| crystal | space group | theory | V<sub>zz</sub>(Al) [×10²¹ V/m²] | Al quadrupolar asymmetry parameter η<sub>Q</sub> | Al NQCC (absolute value) [MHz] | highest Al NQR frequency [MHz] | V<sub>zz</sub>(C) [×10²¹ V/m²] | C quadrupolar asymmetry parameter η<sub>Q</sub> |
|---|---|---|---|---|---|---|---|---|
| V4AlC2Sb | P-6m2 | DFT-r2SCAN | -3.98 | 0.01 | 14.1 | 4.23 | 0.19 | 0.03 |